Simulation summary

## gas-phase reaction SiCl3(OPh) → SiCl3 + OPh
CCSD(T)//PBE0-D3(BJ) results
remark: not checked against measurements
bond dissociation energy at 298 K (as an enthalpy): 415.5 kJ mol⁻¹

## gas-phase reaction InF3(CO) → InF3 + CO
PBE0-D3(BJ) results
remark: this method missed its lab check
bond dissociation energy at 298 K (as an enthalpy): 45.6 kJ mol⁻¹
reaction entropy ΔS_r (298 K, 1 bar): 122 J/(mol K)